Task: estimate the r2SCAN+rVV10 result for CdS(110) [F-43m] grown on ZnTe(110) [F-43m].
Answer: work of separation 1.03 J/m², shortest distance across 2.33 Å and interface dipole 0.0376 eV

Q: What does r2SCAN+rVV10 give for ZnSiAs<sub>2</sub>(110) [I-42d] grown on PbSe(110) [Fm-3m]?
A: The work of separation is 0.575 J/m², the shortest distance across is 2.32 Å and the interface dipole is 0.844 eV.

Q: What does r2SCAN+rVV10 give for TeO<sub>2</sub>(100) [P4<sub>1</sub>2<sub>1</sub>2] grown on MgSe(100) [Fm-3m]?
A: The work of separation is 0.363 J/m², the shortest distance across is 1.97 Å and the interface dipole is -0.869 eV.

Q: What does r2SCAN+rVV10 give for Fm-3m TiN(100) on P213 OsSi(100) (remark: this method failed a lab check: work of separation)?
A: The work of separation is 2.40 J/m².